| crystal | space group | method | plasma frequency [eV] | rms Fermi velocity [×10⁵ m/s] | resistivity times mean free path [×10⁻¹⁶ Ω m²] | lowest plasma frequency [eV] | highest plasma frequency [eV] | resistivity times mean free path along best axis [×10⁻¹⁶ Ω m²] |
|---|---|---|---|---|---|---|---|---|
| Tl2CdCa8 | C2/m, no. 12 | DFT-r2SCAN | 1.75 | 3.59 | 60.5 | 1.20 | 2.10 | 42.4 |